First-principles data

- LiMg3ScO5 in R3m: r²SCAN magnetic moment 0.00 μ_B/atom
- TaIr₆Zn in Fm3̄m, no. 225: PBE magnetic moment 0.00 μ_B/atom
- magnesium antimonate (MgSb₂O₆) in P3̄1m, no. 162: r²SCAN+U magnetic moment 0.00 μ_B/atom
- Ta2MoBC in Cmcm: r²SCAN magnetic moment 0.00 μ_B/atom
- CdNiTe in F4̄3m, no. 216: r²SCAN magnetic moment 0.00 μ_B/atom
- zinc blende cobalt monoselenide: r²SCAN+rVV10 magnetic moment 0.00 μ_B/atom
- PdPt₂Cl₆ in C2/m, no. 12: r²SCAN+rVV10 magnetic moment 0.00 μ_B/atom
- Ac₂NiTcO₆ in P4/mmm, no. 123: r²SCAN+U magnetic moment 0.00 μ_B/atom